DFT results

[r2SCAN] RbCoIrS3 [P21/m, No. 11]: asymmetry parameter η of the Co EFG tensor = 0.33
[r2SCAN] Pd6PtAg2 [C2/m]: Pt-site V_zz = -0.96 ×10²¹ V/m², asymmetry parameter η of the Pt EFG tensor = 0.77